First-principles data

Crystal	Space group	System	Theory	Remark	Result	expt.
Al8Ge	I4/mmm	F interstitial (F_i)	r²SCAN	sensitive to the k-mesh	binding energy of a single interstitial F atom 2.54 eV	-
CuMnO2	C2/m	(100) surface	r²SCAN+U	-	E_vac − E_VBM 5.5 eV	-
thortveitite-type Sc2Ge2O7	C2/m	(110) surface	r²SCAN	-	E_vac − E_VBM 7.7 eV	-
TiVMo2	Fm-3m	-	r²SCAN	-	E_f -0.1 eV/atom	-
Li2IrAl	F-43m	-	PBEsol	-	atomic volume 13 A^3/atom	-
KSi2P3	C2/c	B atom occupying a Si lattice site (BSi)	the study of a defect (r²SCAN, against HSE06's band edges)	-	ΔE_f of the defect at midgap under optimal growth conditions for its formation 1.33 eV	-
BaZn2O3	Immm	-	r²SCAN	-	atomic volume 13 A^3/atom	-
InPO4	Pnma	-	r²SCAN	-	hole polaron level depth (ε_pol − E_VBM) 2.21 eV; energy gain upon hole self-trapping 0.848 eV	-
CaBiMg28Cr2O32	Cm	-	HSE06	-	volumetric mass density 4.04 g/cc; energy relative to competing phases 171 meV atom⁻¹	-
TiGeO4	Cmmm	-	r²SCAN+rVV10	-	magnetic moment per atom 0.0 Bohr magnetons per atom	-
HgPt2S3	P-3m1	-	r²SCAN	-	B_0 70 GPa	-
ThTe3	Cmcm	-	r²SCAN+rVV10	-	atomic volume 32 A^3/atom	-
(11-20)-oriented CaAl2As2O7 surface	R-3c	-	r²SCAN	-	E_vac − E_VBM 6.7 eV	-
ordered Hf0.25Zr0.75O2	I-42m	-	r²SCAN	-	elongation of the equilibrium morphology 1; flatness of the Wulff polyhedron 1.183; average surface energy γ_avg of the Wulff particle 1.37 J/m2; E_f of a 5 nm nanoparticle -3.599 eV/atom; sphericity of the Wulff shape 0.92	-
Sr2Fe2OSe2F2	I4/mmm	N interstitial (N_i)	r²SCAN	-	binding energy of a single interstitial N atom -2.63 eV; change in cell volume induced by one extra nitrogen atom 10.7 Å3; N-induced change in net cell magnetic moment (one atom added) 1 μB	-
(2-1-13)-oriented Zr2Te3 surface	R-3	-	r²SCAN+rVV10	-	specific surface energy 0.7 J/m2	-
Mn2Ti3O8	C2/m	-	r²SCAN+U+rVV10	-	volumetric mass density 4.33 g/cc; energy relative to competing phases 41 meV atom⁻¹	-
(100)-oriented HfTiRe surface	Imma	-	r²SCAN	-	electron work function 3.8 eV	-
In2AsS	P4/mmm	-	r²SCAN	-	atomic volume 22 A^3/atom	-
(001)-oriented Pd2Se3 surface	Pmmn	-	r²SCAN	-	specific surface energy 0.0 J/m2	-
Nb3Pd	Cmmm	-	r²SCAN	-	magnetic moment per atom 0.0 Bohr magnetons per atom	-
K3GdI3Br3	R3	-	HSE06	-	calculated bandgap energy 4.7 eV	-
Ta3AlC2	P63/mmc	neutral C vacancy, C-rich	r²SCAN	-	defect formation energy 1.7 eV	-
(0001)-oriented Mn3WO6 surface	R3	-	r²SCAN+U+rVV10	-	specific surface energy 1.1 J/m2	-
Zr3Fe8Al	R3m	-	r²SCAN	-	atomic volume 14 A^3/atom	-
YTa7O19	P-6c2	B interstitial (B_i)	the study of a defect (r²SCAN, against HSE06's band edges)	-	ΔE_f of the defect at midgap under optimal growth conditions for its formation -1.87 eV; interstitial formation energy at mid-gap (elemental reference) -2.69 eV	-
NbPd15Se32	P1	-	r²SCAN	-	shear modulus 24 GPa; Young modulus 63 GPa	-
hexagonal GaTe	P63/mmc	-	r²SCAN+rVV10	-	volumetric mass density 5.36 g/cc; energy relative to competing phases -83 meV atom⁻¹; atomisation energy per atom 3.16 eV/atom	GaTe (monoclinic, C2/m): density 5.44 g/cm³
Ge4SeS3	P-1	Fe on Ge's site	the study of a defect in HSE06 (in r²SCAN+rVV10's lattice)	-	acceptor transition level of the defect above the valence band maximum (HSE06) 1.40 eV; deepest defect level from the nearest band edge (HSE06) 0.24 eV	-
YCo3B2	P6/mmm	-	r²SCAN	-	B_0 206 GPa	-
Zn2AsN3	Cmc2_1	-	r²SCAN+rVV10	-	B_0 174 GPa	-
(100)-oriented CeFe4Al8 surface	I4/mmm	-	r²SCAN	-	specific surface energy 1.6 J/m2	-